Calculated properties

DD-PBE0 on HSE06 geometries predicts that the complex formed by a vacancy on the silicon sublattice and a substitutional nitrogen impurity at the carbon site in beta-silicon carbide (3C polytype, charge -1, spin 1, about C3v symmetry, nucleus: Si with 4 C at 1.83 to 1.91 Å, 1.83 Å from the atom with the most spin, mean of 6 alike) (remark: the isotropic part lacks core polarization) has an isotropic ²⁹Si hyperfine coupling a of 10.0 MHz and an axial ²⁹Si hyperfine coupling b (A∥ = a + 2b) of -0.46 MHz.